{"compound": "Ca2PoTe", "space_group": "P4/mmm, no. 123", "method": "PET-MAD-S 1.6 (machine-learned potential)", "bulk modulus [GPa]": 39}
{"compound": "Mg2Hg2PbGe3As8", "space_group": "C2, no. 5", "method": "PET-OMat-S (machine-learned potential)", "bulk modulus [GPa]": 47}
{"compound": "ordered In0.4Al0.6P0.8Sb0.2", "space_group": "R3m, no. 160", "method": "PBEsol", "bulk modulus [GPa]": 70}
{"compound": "RbLiZnO2", "space_group": "C2/m, no. 12", "method": "MACE-MPA-0 (machine-learned potential)", "bulk modulus [GPa]": 48}
{"compound": "LiCa2Y3S6", "space_group": "C2/m, no. 12", "method": "PET-OMat-S (machine-learned potential)", "bulk modulus [GPa]": 65}
{"compound": "Ba4Na4SeS3F4", "space_group": "I4mm, no. 107", "method": "PET-MAD-S 1.6 (machine-learned potential)", "bulk modulus [GPa]": 42}
{"compound": "ZrW2MoN2", "space_group": "P4mm, no. 99", "method": "HSE06", "bulk modulus [GPa]": 283}
{"compound": "MnFe3Co", "space_group": "Cm", "method": "MACE-MPA-0 (machine-learned potential)", "bulk modulus [GPa]": 152}